Simulation summary

According to a mean-field microkinetic model on optB88-vdW//rev-vdW-DF2 (worse than guessing on published processes), thermal ABC-type ALD of NbSi₂ (A = Nb(CH₃O)₅, B = SiHCl₃, C = H₂) on Si-terminated NbSi₂(10-12) (doses: 10 Pa for 2 s then 100 Pa for 10 s then 100 Pa for 10 s, with 5 s purges) (remark: this model missed its lab check; growth from the precursor alone may be false; the model has no sink for the precursor's carbon, so any that stays limits growth; some by-products' volatility is assumed; saturation is unsure, as dense layers rebuild the surface; etching, with solid SiO2 favoured; that may be false, as this functional puts deposition too far uphill) has a net Nb atom uptake per ALD cycle at 300 °C of -0.18 atoms/nm² and a net Si atom uptake per ALD cycle at 300 °C of -0.36 atoms/nm².